Computed values

Within DFT-r2SCAN, a (113) slab of Na-Li compound Na7Li [P4/mmm, no. 123] is found to have a surface energy of 0.26 J/m2.
The (2-1-11) surface of Pt8Sn [P-31m] was studied in DFT-r2SCAN, where its surface energy equals 1.47 J/m2.
Within DFT-r2SCAN, a (101) slab of Zr-Ga compound ZrGa3 [I4/mmm, no. 139] is found to have a surface energy of 1.29 J/m2.
Within DFT-r2SCAN, Ca7Mg16GeF48 (20-1) [C2, no. 5] is found to have a surface energy of 0.56 J/m2.
Ni4GeP (210) [Pnma, no. 62] (treated as non-magnetic) was studied in DFT-r2SCAN, where its surface energy equals 1.34 J/m2.
A (311) slab of Hf-Zr-Ni compound HfZrNi6 [Fm-3m, no. 225] (treated as non-magnetic) was studied in DFT-PBEsol, where its surface energy equals 2.52 J/m2.
Within r²SCAN+rVV10, a (10-1) slab of OsAs4 (osmium arsenide) [P21/c, no. 14] is found to have a surface energy of 1.19 J/m2.
A (010) slab of Ti-Nb-Zn-Ga compound Ti9Nb9Zn17Ga37 [Immm, no. 71] was studied in DFT-r2SCAN, where its surface energy equals 1.31 J/m2.
Within DFT-r2SCAN, LiSiB6 (021) [Cmce, no. 64] (remark: may be polar) is found to have a surface energy of 2.52 J/m2.
Within DFT-r2SCAN, Ac3Sb2N (111) [Pnma, no. 62] is found to have a surface energy of 0.73 J/m2.
A (111) slab of Zr7Co4As8 (zirconium cobalt arsenide) [F-43m, no. 216] (treated as non-magnetic) was studied in DFT-r2SCAN (remark: may be polar), where its surface energy equals 1.84 J/m2.
Within DFT-r2SCAN, Sc7Ga(AsO4)8 (114) [P-4m2, no. 115] is found to have a surface energy of 1.53 J/m2.
Within DFT-r2SCAN, a (112) slab of Ti-W-Au compound TiW2Au [P42/mmc, no. 131] is found to have a surface energy of 2.44 J/m2.
Within DFT-r2SCAN, a (031) slab of Ta3Co3GaSb2 (tantalum cobalt gallium antimonide) [Imm2, no. 44] (treated as non-magnetic) is found to have a surface energy of 1.84 J/m2.
A (100) slab of BaIn4O7 (barium indium oxide) [C2/c, no. 15] was studied in DFT-r2SCAN, where its surface energy equals 0.87 J/m2.
Within r²SCAN+rVV10, a (221) slab of In-Bi compound In3Bi [Pm-3m, no. 221] (remark: perhaps lowered by a distortion) is found to have a surface energy of 0.47 J/m2.